{"formula": "AlB₃P₂Sb₂", "sg": "Cmm2", "xc": "RPA@r2SCAN", "ΔEf [eV atom⁻¹]": 0.09}
{"formula": "SOBr₂", "sg": "P2₁/m", "xc": "rVV10", "ΔEf [eV atom⁻¹]": -0.66}
{"formula": "InCd₂NaSe₂S₂", "sg": "Fmm2", "xc": "PBEsol", "ΔEf [eV atom⁻¹]": -0.70}
{"formula": "Rb₂Sb₂SSe₃", "sg": "P1", "xc": "LDA", "remark": "doubtful: it includes the strain energy of another functional's geometry", "ΔEf [eV atom⁻¹]": -0.67}